Simulation summary

* Ge2TeO6 (space group P-31m), gap: G0W0: the Bethe-Salpeter equation (on r2SCAN's bands, from G0W0's gap) calculated excitation energy of the lowest bright exciton (using the G0W0 quasiparticle gap) 3.35 eV
* Rb7GaP8O24 (space group No. 1), gap: G0W0: the Bethe-Salpeter equation (on r2SCAN's bands, from G0W0's gap) calculated excitation energy of the lowest bright exciton (using the G0W0 quasiparticle gap) 6.18 eV
* Sr2Al3O6 (space group No. 217), gap: G0W0: the Bethe-Salpeter equation (on r2SCAN's bands, from G0W0's gap) calculated excitation energy of the lowest bright exciton (using the G0W0 quasiparticle gap) 1.72 eV
* (C2H6)(CH4)(HCl)2(PCl2F) (space group No. 1): the Bethe-Salpeter equation (on r2SCAN's bands, from G0W0's gap) calculated excitation energy of the lowest bright exciton (using the G0W0 quasiparticle gap) 5.77 eV
* KCa3Al3Ge3O14 (space group No. 8), gap: G0W0: the Bethe-Salpeter equation (on r2SCAN's bands, from G0W0's gap) calculated excitation energy of the lowest bright exciton (using the G0W0 quasiparticle gap) 5.71 eV
* GaAl(H2S)BrCl5·H2O (space group No. 1), gap: G0W0: the Bethe-Salpeter equation (on r2SCAN's bands, from G0W0's gap) calculated excitation energy of the lowest bright exciton (using the G0W0 quasiparticle gap) 6.22 eV
* K2BaMo2O8 (space group R3m), gap: G0W0: the Bethe-Salpeter equation (on r2SCAN's bands, from G0W0's gap) calculated excitation energy of the lowest bright exciton (using the G0W0 quasiparticle gap) 4.91 eV
* Ca3Ge2Cl12 (space group No. 12), gap: G0W0: the Bethe-Salpeter equation (on r2SCAN's bands, from G0W0's gap) calculated excitation energy of the lowest bright exciton (using the G0W0 quasiparticle gap) 4.85 eV
* Ba2Re2O9 (space group No. 62), gap: G0W0: the Bethe-Salpeter equation (on r2SCAN's bands, from G0W0's gap) calculated excitation energy of the lowest bright exciton (using the G0W0 quasiparticle gap) 3.74 eV
* Sr4AlNbO8 (space group P21/c): the Bethe-Salpeter equation (on r2SCAN's bands, from G0W0's gap) calculated excitation energy of the lowest bright exciton (using the G0W0 quasiparticle gap) 4.93 eV
* BaNbO2N (space group P4mm), gap: G0W0: the Bethe-Salpeter equation (on r2SCAN's bands, from G0W0's gap) calculated excitation energy of the lowest bright exciton (using the G0W0 quasiparticle gap) 3.46 eV
* Li2Sn(OH)6·2H2O (space group P21/c): the Bethe-Salpeter equation (on r2SCAN's bands, from G0W0's gap) calculated excitation energy of the lowest bright exciton (using the G0W0 quasiparticle gap) 6.96 eV
* BaMg2WN4 (space group No. 121): the Bethe-Salpeter equation (on r2SCAN's bands, from G0W0's gap) calculated excitation energy of the lowest bright exciton (using the G0W0 quasiparticle gap) 3.54 eV
* NH4Al6(C3H6ON5)F20·H2O (space group No. 1), gap: G0W0: the Bethe-Salpeter equation (on r2SCAN's bands, from G0W0's gap) calculated excitation energy of the lowest bright exciton (using the G0W0 quasiparticle gap) 5.85 eV
* BaTeF6 (space group No. 19), gap: G0W0: the Bethe-Salpeter equation (on r2SCAN's bands, from G0W0's gap) calculated excitation energy of the lowest bright exciton (using the G0W0 quasiparticle gap) 6.36 eV
* Rb5Na2Er3(IO3)F15 (space group No. 156), gap: G0W0: the Bethe-Salpeter equation (on r2SCAN's bands, from G0W0's gap) (remark: 4f levels left out) calculated excitation energy of the lowest bright exciton (using the G0W0 quasiparticle gap) 6.08 eV